DFT results

[PET-OMat-S (machine-learned potential)] Ca2S3Sc (P-3m1): G_VRH = 46.64 GPa, Hill-averaged Young's modulus = 114.3 GPa, C11 = 126.0 GPa, C12 = 34.49 GPa, C13 = 44.46 GPa, C33 = 124.2 GPa